Simulation summary

Within r2SCAN ΔSCF, an O atom (neighbours Ga at 1.82 Å (which has 4 O), Zn at 1.98 Å (5 O), In at 2.14 Å (4 O); 2.4 Å from the defect) at an O vacancy (charge 0; the missing O was bonded to 1 In and 2 Ga; nearest metals Ga at 1.6 Å, In at 1.7 Å, Ga at 2.5 Å, Zn at 3.0 Å and Ga at 3.5 Å) in InGaZnO₄ in a low-density amorphous state at 5.53 g/cm³ (remark: not checked against measurements; a learned potential made the glass) is found to have an oxygen 1s core-level binding energy minus its mean value in the film without defects of -0.06 eV.